Simulation summary

In experiments on GaN (F-43m), a = 4.52 Å (3C, 298 K). We ran PBEsol on zinc-blende GaN [F-43m] and found that its average nearest-neighbor distance ⟨d_NN⟩ is 1.947 Å, its lattice parameter a is 4.497 Å and its ⟨d⟩ from the Ga site to its 4 NNs is 1.947 Å.
We ran PBE+D3(BJ) on Hf3ZrS8 [C2/m] (+1.6% uniaxial strain along [001], other dimensions held) and found that its average nearest-neighbor distance ⟨d_NN⟩ is 2.547 Å, its d_min(S–first shell) is 2.544 Å and its longest S–neighbour distance in the first coordination sphere is 2.571 Å.
We ran PBEsol on ScCuOTe [Pmm2] (+3% biaxial strain in the (001) plane, other dimensions held) and found that its average nearest-neighbor distance ⟨d_NN⟩ is 2.227 Å, its d_min(Te–first shell) is 2.567 Å and its longest Te–neighbour distance in the first coordination sphere is 2.567 Å.
When MoWN2 [P63/mmc, no. 194] (+1.5% biaxial strain in the (0001) plane, other dimensions held) is calculated with PBE, the average nearest-neighbor distance ⟨d_NN⟩ is 2.197 Å, the d_min(N–first shell) is 2.186 Å and the longest N–neighbour distance in the first coordination sphere is 2.230 Å.
When CrMo2VN4 [P-6m2, no. 187] (+5.4% shear strain between [11-20] and [0001]) is calculated with PBEsol, the average nearest-neighbor distance ⟨d_NN⟩ is 2.012 Å, the d_min(Cr–first shell) is 1.958 Å and the longest Cr–neighbour distance in the first coordination sphere is 2.085 Å.
When Sr2PH [P4/mmm] (on the lattice of Sr2AsH) is calculated with PBE, the average nearest-neighbor distance ⟨d_NN⟩ is 2.730 Å and the ⟨d⟩ from the P site to its 8 NNs is 3.275 Å.
We ran PBE+D3(BJ) on CdI2-type MgI2 [P-3m1] (+1.12% shear strain between [1-100] and [11-20]) and found that its average nearest-neighbor distance ⟨d_NN⟩ is 2.902 Å, its d_min(I–first shell) is 2.902 Å and its longest I–neighbour distance in the first coordination sphere is 2.919 Å.
We ran r2SCAN on In2O3 (diindium trioxide) [R-3, no. 148] (+1.8% shear strain between [0001] and [11-20]) and found that its average nearest-neighbor distance ⟨d_NN⟩ is 2.121 Å, its d_min(O–first shell) is 2.107 Å and its longest O–neighbour distance in the first coordination sphere is 2.354 Å.
We ran PBE on Nb2TaC3 [P-3m1, no. 164] (on the lattice of TaNb2N3) and found that its average nearest-neighbor distance ⟨d_NN⟩ is 2.202 Å and its ⟨d⟩ from the C site to its 6 NNs is 2.207 Å.
When Ni6MnV [Pmm2, no. 25] (+4.5% shear strain between [010] and [100]) is calculated with PBEsol, the average nearest-neighbor distance ⟨d_NN⟩ is 2.422 Å, the d_min(Ni–first shell) is 2.415 Å and the longest Ni–neighbour distance in the first coordination sphere is 2.531 Å.
We ran PBEsol on a nanosheet of Sn2Ge2P2IBr (-0.75% biaxial strain in its plane) and found that its average nearest-neighbor distance ⟨d_NN⟩ is 2.602 Å, its z_max − z_min of the atomic positions is 9.201 Å, its d_min(P–first shell) is 2.386 Å and its longest P–neighbour distance in the first coordination sphere is 2.701 Å.
We ran PBEsol on NbTa4HfC6 [P3m1, no. 156] (+2.4% uniaxial strain along [11-20], other dimensions held) and found that its average nearest-neighbor distance ⟨d_NN⟩ is 2.226 Å, its d_min(Hf–first shell) is 2.270 Å and its longest Hf–neighbour distance in the first coordination sphere is 2.309 Å.
We ran PBE+D3(BJ) on W2V2SSe7 [P3m1, no. 156] (on the lattice of Nb2W2SSe7) and found that its average nearest-neighbor distance ⟨d_NN⟩ is 2.501 Å and its ⟨d⟩ from the V site to its 6 NNs is 2.492 Å.
We ran PBE on Ni5PtCoFe [P4/mmm, no. 123] (+2.4% uniaxial strain along [110], other dimensions held) and found that its average nearest-neighbor distance ⟨d_NN⟩ is 2.524 Å, its d_min(Ni–first shell) is 2.517 Å and its longest Ni–neighbour distance in the first coordination sphere is 2.608 Å.
We ran PBE on a sheet of FeI2 (+2% biaxial strain in its plane) (remark: not the ground state) and found that its average nearest-neighbor distance ⟨d_NN⟩ is 2.848 Å, its z_max − z_min of the atomic positions is 3.166 Å, its d_min(Fe–first shell) is 2.848 Å and its longest Fe–neighbour distance in the first coordination sphere is 2.848 Å.
When CsCuCl3 (caesium copper trichloride) [C2221, no. 20] (+1% biaxial strain in the (001) plane, other dimensions held) is calculated with PBEsol, the average nearest-neighbor distance ⟨d_NN⟩ is 2.486 Å, the d_min(Cl–first shell) is 2.207 Å and the longest Cl–neighbour distance in the first coordination sphere is 2.346 Å.